| compound | symmetry | theory | result |
|---|---|---|---|
| A15 Ta3Sb | - | r²SCAN | Ta 5d contribution to N(EF) in states per eV per Ta atom 0.37; Sb 5s contribution to N(EF) in states per eV per Sb atom 0.003; Sb 5p contribution to N(EF) in states per eV per Sb atom 0.019 |
| SrCuZnGe2 | I-4m2 | r²SCAN | Sr 4d contribution to N(EF) in states per eV per Sr atom 0.21; Cu 3d contribution to N(EF) in states per eV per Cu atom 0.11; Zn 3d contribution to N(EF) in states per eV per Zn atom 0.011; Ge 4s contribution to N(EF) in states per eV per Ge atom 0.020; Ge 4p contribution to N(EF) in states per eV per Ge atom 0.31 |
| Cs5BaBr6 | C2/m | r2SCAN+rVV10 | Ba 5d contribution to N(EF) in states per eV per Ba atom 1.23; Br 4p contribution to N(EF) in states per eV per Br atom 0.014 |
| Nb2Mn4Al3C3 | C2/c | r²SCAN | Nb 4d contribution to N(EF) in states per eV per Nb atom 0.59; Mn 3d contribution to N(EF) in states per eV per Mn atom 0.69; Al 3p contribution to N(EF) in states per eV per Al atom 0.11; C 2p contribution to N(EF) in states per eV per C atom 0.11 |
| MgCo4Ga11 | P2/m | r²SCAN | Co 3d contribution to N(EF) in states per eV per Co atom 0.65; Ga 4s contribution to N(EF) in states per eV per Ga atom 0.024; Ga 4p contribution to N(EF) in states per eV per Ga atom 0.18 |
| YMg2Pt4Al | R-3m | r²SCAN | Y 4d contribution to N(EF) in states per eV per Y atom 0.47; Pt 5d contribution to N(EF) in states per eV per Pt atom 0.22; Al 3p contribution to N(EF) in states per eV per Al atom 0.34 |
| V6NiAs | Pm-3 | r²SCAN | V 3d contribution to N(EF) in states per eV per V atom 0.90; Ni 3d contribution to N(EF) in states per eV per Ni atom 0.42; As 4s contribution to N(EF) in states per eV per As atom 0.020; As 4p contribution to N(EF) in states per eV per As atom 0.13 |
| Sc4Ta2Ga3C3 | C2/c | r²SCAN | Sc 3d contribution to N(EF) in states per eV per Sc atom 0.48; Ta 5d contribution to N(EF) in states per eV per Ta atom 0.56; Ga 4s contribution to N(EF) in states per eV per Ga atom 0.034; Ga 4p contribution to N(EF) in states per eV per Ga atom 0.21; C 2p contribution to N(EF) in states per eV per C atom 0.093 |